First-principles data

Compound, Case, Method, Remark, ⁶⁷Zn quadrupole coupling constant (C_Q) [MHz], EFG asymmetry parameter η
amorphous InGaZnO4 of low density (5.53 g/cm³), "Zn atom (bonded to 5 O at 1.96 to 2.15 Å), defect-free, quenched sample 7", DFT (r2SCAN), such values missed their lab check; a learned potential made the glass, 14.9, 0.65